## gas-phase reaction Mo(cyclo[CH2CHCHCHCHCHCH])(CO)2 + Si(OH)3(Si(OH)3) → Mo(cyclo[CH2CHCHCHCHCHCH])(Si(OH)3)2(CO)2, second reactant: a molecular model of an oxygen vacancy, which is an Si-Si bond; surface modeled: silica
ωB97X-D3(BJ) results
Hirshfeld charge on the Mo in the product: 0.23 e

## amorphous In-Ga-Zn oxide (In:Ga:Zn = 1:2:1), Ga atom (bonded to 4 O at 1.83 to 1.87 Å), defect-free, quenched sample 8
LAK on r2SCAN geometries results
remark: such values missed their lab check; a learned potential made the glass
quadrupole coupling C_Q of ⁷¹Ga: 12.3 MHz